Relaxed structures from a DFT study of CFO adsorbed on Ru(0001) precovered with 9.8 O per nm²

They can include metastable forms and reference structures, such as a clean host or a free molecule. Learned potentials proposed many of the starting structures, and made any amorphous part.

A slab (CFO11Ru64), relaxed in rev-vdW-DF2 with the first 32 atoms held:
77
Lattice="10.8425 0 0 -5.4212 9.3898 0 0 0 22.5" pbc="T T F"
Ru 0 1.565 6
Ru 2.711 1.565 6
Ru 5.421 1.565 6
Ru 8.132 1.565 6
Ru -1.355 3.912 6
Ru 1.355 3.912 6
Ru 4.066 3.912 6
Ru 6.777 3.912 6
Ru -2.711 6.26 6
Ru 0 6.26 6
Ru 2.711 6.26 6
Ru 5.421 6.26 6
Ru -4.066 8.607 6
Ru -1.355 8.607 6
Ru 1.355 8.607 6
Ru 4.066 8.607 6
Ru 1.355 0.783 8.138
Ru 4.066 0.783 8.138
Ru 6.777 0.783 8.138
Ru 9.487 0.783 8.138
Ru 0 3.13 8.138
Ru 2.711 3.13 8.138
Ru 5.421 3.13 8.138
Ru 8.132 3.13 8.138
Ru -1.355 5.477 8.138
Ru 1.355 5.477 8.138
Ru 4.066 5.477 8.138
Ru 6.777 5.477 8.138
Ru -2.711 7.825 8.138
Ru 0 7.825 8.138
Ru 2.711 7.825 8.138
Ru 5.421 7.825 8.138
Ru 0.005 1.564 10.245
Ru 5.434 1.559 10.245
Ru 8.128 1.562 10.243
Ru -4.059 8.613 10.238
Ru 1.347 8.616 10.236
Ru 2.696 1.577 10.28
Ru -1.367 3.917 10.33
Ru 1.355 3.918 10.266
Ru 4.036 3.921 10.294
Ru 6.772 3.922 10.255
Ru -2.727 6.251 10.266
Ru 0.007 6.256 10.263
Ru 2.691 6.254 10.265
Ru 5.434 6.253 10.26
Ru -1.36 8.586 10.278
Ru 4.062 8.612 10.341
Ru 4.075 0.809 12.345
Ru 5.408 3.117 12.33
Ru 1.373 0.741 12.396
Ru 6.756 0.752 12.401
Ru 9.491 0.778 12.398
Ru -0.009 3.129 12.405
Ru 8.13 3.13 12.427
Ru -1.359 5.47 12.42
Ru 4.066 5.494 12.401
Ru 2.722 7.846 12.438
Ru 5.413 7.841 12.432
Ru -2.696 7.858 12.426
Ru -0.019 7.867 12.419
Ru 2.803 3.081 12.503
Ru 6.777 5.446 12.485
Ru 1.353 5.463 12.465
O 8.128 1.55 13.635
O 0.013 1.555 13.631
O 1.369 3.859 13.627
O 6.695 3.81 13.665
O -2.664 6.268 13.664
O -0.042 6.275 13.651
O 2.748 6.263 13.658
O 5.38 6.261 13.662
O -4.033 8.635 13.689
O 1.323 8.639 13.682
C 3.929 1.355 14.284
O 3.402 2.451 14.546
F 4.352 0.642 15.326

A slab (CFO11Ru64), relaxed in rev-vdW-DF2 with the first 32 atoms held:
77
Lattice="10.8425 0 0 -5.4212 9.3898 0 0 0 22.5" pbc="T T F"
Ru 0 1.565 6
Ru 2.711 1.565 6
Ru 5.421 1.565 6
Ru 8.132 1.565 6
Ru -1.355 3.912 6
Ru 1.355 3.912 6
Ru 4.066 3.912 6
Ru 6.777 3.912 6
Ru -2.711 6.26 6
Ru 0 6.26 6
Ru 2.711 6.26 6
Ru 5.421 6.26 6
Ru -4.066 8.607 6
Ru -1.355 8.607 6
Ru 1.355 8.607 6
Ru 4.066 8.607 6
Ru 1.355 0.783 8.138
Ru 4.066 0.783 8.138
Ru 6.777 0.783 8.138
Ru 9.487 0.783 8.138
Ru 0 3.13 8.138
Ru 2.711 3.13 8.138
Ru 5.421 3.13 8.138
Ru 8.132 3.13 8.138
Ru -1.355 5.477 8.138
Ru 1.355 5.477 8.138
Ru 4.066 5.477 8.138
Ru 6.777 5.477 8.138
Ru -2.711 7.825 8.138
Ru 0 7.825 8.138
Ru 2.711 7.825 8.138
Ru 5.421 7.825 8.138
Ru -1.353 3.897 10.238
Ru -1.369 8.613 10.249
Ru 4.086 8.614 10.236
Ru -0.019 1.581 10.309
Ru 2.721 1.579 10.271
Ru 5.392 1.575 10.294
Ru 8.162 1.582 10.287
Ru 1.364 3.891 10.255
Ru 4.049 3.898 10.272
Ru 6.79 3.906 10.252
Ru -2.729 6.282 10.298
Ru 0.007 6.275 10.267
Ru 2.712 6.263 10.277
Ru 5.421 6.277 10.266
Ru -4.076 8.594 10.273
Ru 1.354 8.592 10.267
Ru 6.76 0.812 12.31
Ru -1.383 5.505 12.342
Ru 1.337 0.793 12.436
Ru 4.105 0.786 12.432
Ru -0.015 3.145 12.421
Ru 5.424 3.093 12.422
Ru 4.069 5.472 12.423
Ru 6.79 5.492 12.423
Ru 1.363 5.584 12.418
Ru -2.674 7.777 12.435
Ru 0.076 7.766 12.412
Ru 2.623 7.778 12.412
Ru 9.458 0.805 12.461
Ru 2.71 3.132 12.468
Ru 8.169 3.104 12.478
Ru 5.414 7.822 12.468
O 6.779 3.889 13.647
O 1.323 3.979 13.627
O -1.336 4.053 13.647
O -1.259 8.566 13.635
O 3.987 8.589 13.635
O 2.716 1.542 13.661
O 4.079 3.91 13.657
O 5.417 6.244 13.664
O -4.041 8.61 13.65
O 1.354 7.055 13.813
C 8.359 1.539 14.115
O 7.228 1.016 14.347
F 9.049 1.9 15.204

A slab (CFO11Ru64), relaxed in rev-vdW-DF2 with the first 32 atoms held:
77
Lattice="10.8425 0 0 -5.4212 9.3898 0 0 0 22.5" pbc="T T F"
Ru 0 1.565 6
Ru 2.711 1.565 6
Ru 5.421 1.565 6
Ru 8.132 1.565 6
Ru -1.355 3.912 6
Ru 1.355 3.912 6
Ru 4.066 3.912 6
Ru 6.777 3.912 6
Ru -2.711 6.26 6
Ru 0 6.26 6
Ru 2.711 6.26 6
Ru 5.421 6.26 6
Ru -4.066 8.607 6
Ru -1.355 8.607 6
Ru 1.355 8.607 6
Ru 4.066 8.607 6
Ru 1.355 0.783 8.138
Ru 4.066 0.783 8.138
Ru 6.777 0.783 8.138
Ru 9.487 0.783 8.138
Ru 0 3.13 8.138
Ru 2.711 3.13 8.138
Ru 5.421 3.13 8.138
Ru 8.132 3.13 8.138
Ru -1.355 5.477 8.138
Ru 1.355 5.477 8.138
Ru 4.066 5.477 8.138
Ru 6.777 5.477 8.138
Ru -2.711 7.825 8.138
Ru 0 7.825 8.138
Ru 2.711 7.825 8.138
Ru 5.421 7.825 8.138
Ru -1.351 3.894 10.244
Ru 6.787 3.907 10.248
Ru 4.083 8.608 10.226
Ru -0.014 1.577 10.312
Ru 2.725 1.584 10.259
Ru 5.392 1.581 10.292
Ru 8.159 1.572 10.29
Ru 1.363 3.894 10.251
Ru 4.049 3.9 10.265
Ru -2.716 6.28 10.254
Ru -0.003 6.269 10.283
Ru 2.704 6.266 10.262
Ru 5.432 6.276 10.305
Ru -4.065 8.596 10.268
Ru -1.371 8.617 10.262
Ru 1.366 8.594 10.269
Ru 6.754 0.812 12.31
Ru 1.342 0.807 12.428
Ru 4.099 0.8 12.424
Ru -0.015 3.136 12.413
Ru 5.428 3.115 12.406
Ru -1.367 5.492 12.41
Ru 4.097 5.499 12.357
Ru 6.764 5.497 12.438
Ru 1.346 5.58 12.417
Ru 2.647 7.748 12.41
Ru 0.103 7.79 12.414
Ru 5.384 7.795 12.414
Ru 9.46 0.789 12.469
Ru 2.711 3.131 12.471
Ru 8.164 3.079 12.49
Ru -2.716 7.805 12.476
O 1.33 3.979 13.624
O 4.105 4.009 13.628
O 4.012 8.533 13.642
O -4.14 8.622 13.649
O -1.231 8.61 13.625
O 2.727 1.546 13.678
O -1.307 3.948 13.666
O 6.744 3.881 13.653
O -2.709 6.239 13.686
O 1.367 7.049 13.814
C 8.357 1.487 14.131
O 7.221 0.975 14.355
F 9.047 1.841 15.221

A slab (CFO11Ru64), relaxed in rev-vdW-DF2 with the first 32 atoms held:
77
Lattice="10.8425 0 0 -5.4212 9.3898 0 0 0 22.5" pbc="T T F"
Ru 0 1.565 6
Ru 2.711 1.565 6
Ru 5.421 1.565 6
Ru 8.132 1.565 6
Ru -1.355 3.912 6
Ru 1.355 3.912 6
Ru 4.066 3.912 6
Ru 6.777 3.912 6
Ru -2.711 6.26 6
Ru 0 6.26 6
Ru 2.711 6.26 6
Ru 5.421 6.26 6
Ru -4.066 8.607 6
Ru -1.355 8.607 6
Ru 1.355 8.607 6
Ru 4.066 8.607 6
Ru 1.355 0.783 8.138
Ru 4.066 0.783 8.138
Ru 6.777 0.783 8.138
Ru 9.487 0.783 8.138
Ru 0 3.13 8.138
Ru 2.711 3.13 8.138
Ru 5.421 3.13 8.138
Ru 8.132 3.13 8.138
Ru -1.355 5.477 8.138
Ru 1.355 5.477 8.138
Ru 4.066 5.477 8.138
Ru 6.777 5.477 8.138
Ru -2.711 7.825 8.138
Ru 0 7.825 8.138
Ru 2.711 7.825 8.138
Ru 5.421 7.825 8.138
Ru 0.008 1.566 10.244
Ru 5.409 6.248 10.248
Ru -4.061 8.609 10.237
Ru 2.708 1.553 10.284
Ru 5.43 1.554 10.273
Ru 8.124 1.558 10.259
Ru -1.352 3.923 10.26
Ru 1.326 3.93 10.271
Ru 4.075 3.936 10.264
Ru 6.778 3.919 10.294
Ru 2.721 6.248 10.252
Ru -2.697 6.257 10.266
Ru -0.015 6.26 10.268
Ru -1.352 8.631 10.336
Ru 1.349 8.618 10.268
Ru 4.065 8.601 10.337
Ru 5.414 3.189 12.348
Ru 1.355 0.772 12.358
Ru 6.818 0.764 12.443
Ru 9.489 0.759 12.426
Ru 0.038 3.127 12.415
Ru 2.685 3.125 12.353
Ru 8.12 3.137 12.425
Ru 1.38 5.439 12.419
Ru 4.077 5.427 12.416
Ru 6.755 5.434 12.433
Ru -0.014 7.843 12.444
Ru 2.729 7.827 12.438
Ru 5.398 7.815 12.435
Ru -2.695 7.854 12.426
Ru 3.969 0.802 12.491
Ru -1.358 5.476 12.46
O 0.053 1.555 13.638
O 5.421 1.66 13.552
O -1.336 3.894 13.648
O -2.731 6.268 13.649
O 0.026 6.255 13.645
O -4.05 8.638 13.641
O 8.146 1.577 13.665
O 2.744 6.198 13.652
O 5.402 6.2 13.67
O 1.349 8.596 13.675
C 2.794 2.526 14.301
O 3.164 1.381 14.584
F 2.441 3.309 15.328
